First-principles data

Calculations on a two-dimensional (2D) nanosheet of HfS₂Se₆Sn₃ with CHGNet 0.3.0+D3(BJ) (machine-learned potential) (remark: doubtful: the cell and its end members may not have kept one structure) yield a mixing energy relative to isostructural HfSn₃Se₈ and HfSn₃S₈ sheets of -6.220 meV/atom.